Calculated properties

At the HSE level, F(S) in ZrP2S6 in No. 84 (on the 4j site with fractional coordinates 0.18, 0.84, 0) shows a transition level above valence band (+1/-1) of 1.58 eV and a transition level below conduction band (+1/-1) of 0.93 eV.
According to r2SCAN with HSE06 band edges, O vacancy in Zn3Mo2O9 in P21/m (site 2e at 0.34 0.25 0.74) (remark: further charges may be stable) has a transition level above valence band (+2/0) of 2.59 eV, a transition level below conduction band (+2/0) of 1.90 eV, a transition level above valence band (0/-1) of 3.86 eV and a transition level below conduction band (0/-1) of 0.63 eV.